DFT results

Formula & Space group & System & Theory & Result \\
\hline
Cu$_2$PdHf$_2$ & P4/mbm & (1 0 0)-oriented surface, 3.4 Å thick layer & r2SCAN & surface formation energy 1.95 J/m² \\
Zn7S4Se3 & Cm & Cd substituting for Zn (site 4 of 7), 1 in 14 & r2SCAN & a 17.06 angstrom; lattice parameter b 3.916 angstrom; lattice parameter c 9.587 angstrom; average of the 4 shortest interatomic distances from the doping site 2.569 angstrom; per-atom volume change ΔV/V$_0$ 1.765 % \\